Crystal  Space group  System  Functional  Remark  Result
tetragonal V3HfP2  I4mm, #107  +0.75% (110) biaxial strain  r²SCAN  -  density of states within about 0.2 eV of the Fermi level 0.730 states/eV per atom; energy relative to the unstrained cell 2.271 meV/atom; mean in-plane stress, positive in tension 3.386 GPa
Sc3ZnAl3Ge2  P-62m  -  LAK  -  density of states within about 0.2 eV of the Fermi level 0.427 states/eV per atom
tetragonal ZnZrGe2  P4/nmm, #129  -  LDA (VWN)  doubtful  density of states within about 0.2 eV of the Fermi level 0.215 states/eV per atom
orthorhombic Pd2Ta  Immm, #71  -2.25% (100) biaxial strain  LDA  -  density of states within about 0.2 eV of the Fermi level 0.551 states/eV per atom; mean Fermi velocity 5.157 10⁵ m/s; energy relative to the unstrained cell 18.11 meV/atom; mean in-plane stress, positive in tension -8.356 GPa
tetragonal Cu3Au2  I4/mmm, #139  at 12 gigapascals  LAK  -  density of states within about 0.2 eV of the Fermi level 0.259 states/eV per atom
rhombohedral GeSi5C2  R3m, #160  -  rev-vdW-DF2  -  density of states within about 0.2 eV of the Fermi level 0.154 states/eV per atom
Nb2CrFe  Fm-3m  -  v2-sregTM  -  density of states within about 0.2 eV of the Fermi level 0.566 states/eV per atom
cubic In2AuIr  Fm-3m, #225  -  r²SCAN  -  density of states within about 0.2 eV of the Fermi level 0.391 states/eV per atom; mean Fermi velocity 9.062 10⁵ m/s; Drude plasma energy (mean over directions) 6.897 eV; resistivity times mean free path, ρλ (mean over directions) 9.604 10⁻¹⁶ Ω m²